Simulation summary

a-InGaO (In:Ga = 3:1), O atom (bonded to 4 In; 3.09 Å from the defect) at interstitial H (charge -1; as H on metal; nearest metals Ga at 1.7 Å, In at 1.7 Å, Ga at 2.6 Å, In at 2.9 Å and In at 3.4 Å); DFT (r2SCAN) (remark: such values missed their lab check; a learned potential made the glass; usually not the lowest form at this charge; includes a lasting rearrangement of the glass); NQCC C_Q for ¹⁷O: -2.75 MHz; quadrupolar asymmetry: 0.35
gaseous SnH(vinyl), name: hydrido(vinyl)tin; PBE0-D3(BJ)//ωB97X-D3(BJ) (remark: not checked against measurements); vertical ionization potential: 8.35 eV; adiabatic IP (cation undergoes rearrangement): 6.47 eV; vertical EA: 1.04 eV; adiabatic EA: 1.15 eV; anion VDE: 1.13 eV
Cl-covered Si(001)-2×1, with one C atom just under the site, reaction SiH4(g) + Cl* → H* + SiH3Cl(g) (exchange with a surface group; the two bonds swap partners) at a surface Si atom, 2.36 nm² cell; ωB97M-V//r²SCAN+rVV10 with a CCSD(T) cluster correction (remark: not checked against measurements); ΔE_ads before reaction (negative if bound): -0.16 eV; energy of reaction between isolated reactants and isolated products: -0.06 eV; reaction energy to the adsorbed product state, referenced to the separated reactants, before desorption: -0.31 eV; E_des (product): 0.25 eV
HF2⁻-induced Ge–O bond breaking in the oxidized-SiGe model compound GeF3-OSiH3 in water, 3 further explicit waters, etchant at 1 mol/L, associative path; PBE0-D3(BJ)/SMD//B3LYP-D4 (remark: this method missed its lab check; no saddle was found, so a constrained structure stands in for it; in ωB97M-V/SMD it lies below a neighboring minimum, so is no barrier from that side); ΔG_TS1 relative to the sum of the isolated reactants (Ge–F bond making, T = 25 °C): 31.4 kJ mol⁻¹